First-principles data

HSE06 ΔSCF on r²SCAN+rVV10 geometries predicts that a Ga atom (in CH4GaO; bonded to O and C, and to 2 O of the surface) of the adsorbed product of the step O-GaMe2* + H2O → O-GaMe(OH)* + CH4 (earlier: GaMe3 binds at O-H and loses Me as CH4) on hydroxylated (010) surface of β-Ga₂O₃ with OH densities of 5.8 nm⁻² (terminal) and 5.8 nm⁻² (bridging) (adsorbate coverage of 0.73 per nm²) (remark: its lab check passed, but had no case like this; its calibration, in a metal, may not carry over; the product may have lower forms) has a Ga 2p3/2 binding energy (referenced to the vacuum level of the adsorbate-free surface, calibrated to one measured line) of 1123.08 eV.

HSE06 ΔSCF on r²SCAN+rVV10 geometries predicts that a surface Ga atom (bonded to 3 N, and to O of the adsorbate; level with the adsorbate-free surface's top heavy atom) beside intact adsorbed acetylacetone (enol) on pristine GaN (10-10) facet (adsorbate coverage of 1.01 per nm²) (remark: its lab check passed, but had no case like this; its calibration, in a metal, may not carry over; at best metastable, as a reacted form is lower) has a Ga 2p3/2 binding energy (referenced to the vacuum level of the adsorbate-free surface, calibrated to one measured line) of 1121.84 eV.

PBEsol ΔSCF on r²SCAN+rVV10 geometries predicts that a surface Ga atom (bonded to 3 As, and to C of the adsorbate; 0.3 Å below the adsorbate-free surface's top heavy atom) beside intact adsorbed hexafluorobutadiene on bare GaAs(110) (coverage 0.74 per nm²) (remark: its lab check passed, but had no case like this; its calibration, in a metal, may not carry over) has a Ga 2p3/2 binding energy (referenced to the vacuum level of the adsorbate-free surface, calibrated to one measured line) of 1121.53 eV.